C7H5NO5 in P-1, +1.5% biaxial strain in the (001) plane, other dimensions held by rVV10 -> effective mass of electrons 3.59 m₀
Sc2In3AlN6 in P3m1 by AK13 -> effective mass of electrons 0.63 m₀